Computed values

Hf5Te4 (space group I4/m, tetragonal), at 300 K / DFT-r2SCAN (remark: metallic, and in good metals electrons carry most of the heat; the lattice part leaves out scattering by electrons, so may be too high) / electronic thermal conductivity by Wiedemann Franz at 300 K (PBEsol) 12 W/(m K) / lattice thermal conductivity within one 100 nm grain (a) 1.9 W/(m K) / lattice thermal conductivity within one 100 nm grain (b) 1.9 W/(m K) / lattice thermal conductivity within one 100 nm grain (c) 3.4 W/(m K)